First-principles data

Formula; Space group; Case; Theory; Density of states within about 0.4 eV of the Fermi level [states/eV per atom]; Energy relative to the unstrained cell [meV/atom]; Mean in-plane stress, positive in tension [GPa]
orthorhombic NiPdIn2; Pmm2, orthorhombic; (001) biaxial strain, ε = +0.5%; r²SCAN+rVV10; 0.392; 0.553; 0.997